First-principles data

PBEsol ΔSCF on r2SCAN+rVV10 geometries gives a surface Si atom (bonded to 3 Si, and to Si of the adsorbate; 1.5 Å below the adsorbate-free surface's top heavy atom) beside reacted Si2H6 (split into H4Si (with no bond to the surface) and FH2Si (with F from the slab, on Si)) on fluorine-passivated Si(100)-2×1 surface with a single F on every dimer atom (surface coverage 0.85 nm⁻²) (remark: its lab check passed, but had no case like this; other products may be lower) an E$_B$(Si 2p3/2) (adsorbate-free surface E$_{vac}$ = 0, calibrated to one experimental line) of 105.56 eV and a binding energy offset of the silicon 2p3/2 photoemission peak from the substrate's own peak of -0.07 eV.
PBEsol ΔSCF on r2SCAN+rVV10 geometries predicts that a Si atom (in a molecule with no bond to the surface; bonded to 2 C and 2 Cl) of intact adsorbed SiMe2Cl2 on amorphous SiO2 with 4.1 OH per nm² (coverage 0.69 per nm²) (remark: its lab check passed, but had no case like this; one small patch, and a learned potential made the glass; the surface is metastable, as it has a lower form) has an E$_B$(Si 2p3/2) (adsorbate-free surface E$_{vac}$ = 0, calibrated to one experimental line) of 107.58 eV and a binding energy offset of the silicon 2p3/2 photoemission peak from the substrate's own peak of -1.00 eV.